Calculated properties

compound & method & remark & reaction barrier measured from the adsorbed reactant [eV] \\
\hline
the reaction NBN* → BN* + N* on Mo(321) & rev-vdW-DF2 & this method missed its lab check & 0.92 \\